Calculated properties

When an O atom (bonded to 1 In, 1 Ga and 1 Zn at 1.83 to 2.14 Å) in amorphous InGaZnO4 of low density (4.75 g/cm³) (defect-free, quenched sample 4) is calculated with r²SCAN (remark: such values missed their lab check; a learned potential made the glass), the C_Q(¹⁷O) is 5.04 MHz and the asymmetry parameter η of the electric field gradient tensor is 0.41.